Computed values

Task: estimate the r²SCAN+rVV10 result for a substrate-free HfO₂ film with a thickness of 8 cation layers, cut parallel to the (110) plane of the polar Pca21 crystal (polar axis c, with 1 × (O replaced by 2 Cl) on each face per 36 Å² cell) (remark: not checked against measurements).
Answer: surface stress along the cell's 5.04 Å edge (positive if tensile) -1.80 N/m, surface stress perpendicular to the cell's 5.04 Å edge (positive if tensile) 0.08 N/m and magnitude of the shear surface stress along the cell's 5.04 Å edge 0.01 N/m

Task: estimate the r²SCAN+rVV10 result for a substrate-free Hf₀.₅Zr₀.₅O₂ film with a thickness of 6 cation layers, cut parallel to the (100) plane of the polar Pca21 crystal (polar axis c, Hf and Zr in alternate planes, 1×2 cell, bare) (remark: not checked against measurements).
Answer: surface stress along the cell's 5.04 Å edge (positive if tensile) 1.04 N/m, surface stress perpendicular to the cell's 5.04 Å edge (positive if tensile) 0.92 N/m and magnitude of the shear surface stress along the cell's 5.04 Å edge 5.66 N/m